Simulation summary

We ran DFT (PBEsol) on C1 Si1 in #58 and found that its lowest Γ-point phonon frequency excluding acoustic modes (imaginary reported as negative) is 190.3 cm-1, its average lattice thermal conductivity at 300 K is 278.9 W/m·K and its direction-averaged lattice contribution to the thermal conductivity at 300 K with every element isotopically pure is 305.8 W/m·K. When C1 Si1 (6H, P63mc) is measured, the thermal conductivity is 4.9 W/(cm K), or 490 W/(m K) (293 K, doping 1e17 cm-3).

We ran r2SCAN+D3(BJ) on O5 P1 Ta1 in #129 (fixed TaSbO5 cell) and found that its lowest Γ-point phonon frequency excluding acoustic modes (imaginary reported as negative) is 85.04 cm-1, its average ε∞ is 3.925, its direction-averaged n(0) is 1.981 and its ne − no is 0.051.

We ran HSE06+D3(BJ) on Hf2 S2 Se4 Sn1 in #156 and found that its lowest Γ-point phonon frequency excluding acoustic modes (imaginary reported as negative) is 22.48 cm-1.

When In7P5As2 in R3m is calculated with PET-OMat-S (machine-learned potential), the lowest Γ-point phonon frequency excluding acoustic modes (imaginary reported as negative) is 27.86 cm-1, the average lattice thermal conductivity at 300 K is 24.62 W/m·K, the κph(300 K) perpendicular to the c axis is 26.52 W/m·K, the phonon thermal conductivity along the c-axis at 300 K is 20.83 W/m·K and the direction-averaged lattice contribution to the thermal conductivity at 300 K with every element isotopically pure is 24.70 W/m·K.

We ran r2SCAN meta-GGA on In4NP2As in Amm2 and found that its lowest Γ-point phonon frequency excluding acoustic modes (imaginary reported as negative) is 42.45 cm-1.

When F1 H2 K3 in #164 is calculated with DFT (PBEsol), the lowest Γ-point phonon frequency excluding acoustic modes (imaginary reported as negative) is 75.57 cm-1, the average ε∞ is 2.547, the direction-averaged n(0) is 1.596 and the ne − no is -0.018.

When Ga2 Hf1 Mg1 O6 in #146 is calculated with r2SCAN meta-GGA, the lowest Γ-point phonon frequency excluding acoustic modes (imaginary reported as negative) is 144.2 cm-1, the average ε∞ is 3.936, the direction-averaged n(0) is 1.984 and the ne − no is -0.044.

When β-Si3N4 is calculated with HSE06 hybrid DFT, the lowest Γ-point phonon frequency excluding acoustic modes (imaginary reported as negative) is 182.8 cm-1.

When In2 Pb1 Sn1 in #119 (uniaxial strain ε = +2% along [010]) is calculated with r2SCAN meta-GGA, the lowest Γ-point phonon frequency excluding acoustic modes (imaginary reported as negative) is 44.77 cm-1.

We ran CHGNet 0.3.0 (machine-learned potential) on Ni4N in Pm-3m (-1.2% biaxial strain in the (001) plane) and found that its lowest Γ-point phonon frequency excluding acoustic modes (imaginary reported as negative) is -244.2 cm-1.

When Hf2 Se2 Te4 Zr1 in #156 (uniaxial strain ε = -1.6% along [11-20]) is calculated with rVV10, the lowest Γ-point phonon frequency excluding acoustic modes (imaginary reported as negative) is 17.27 cm-1.

When Ba3 In2 O6 in #139 (+2% (110) biaxial strain, out-of-plane dimension fixed) is calculated with DFT (PBEsol), the lowest Γ-point phonon frequency excluding acoustic modes (imaginary reported as negative) is 40.63 cm-1, the average ε∞ is 4.821 and the direction-averaged n(0) is 2.196.